formula	space group	system	experiment	functional	result
RhNiTa₆	Pm3̄	(321) surface, spin-restricted	-	r²SCAN	surface energy 2.91 J/m²
Ca2TeO5	Pnma	-	-	r²SCAN	net magnetic moment 0.00 μB per atom
ilmenite NaSbO₃	R3̄	-	band gap = 3.6 eV (ilmenite)	DD-r²SCANH with spin-orbit coupling	calculated band gap 6.49 eV
ZrSiS	P4/nmm	(001) surface	-	r²SCAN	work function 4.78 eV